First-principles data

[r2SCAN] ZrNb3B8 (P6/mmm): DOS near EF (about ±0.4 eV) = 0.290 states/eV per atom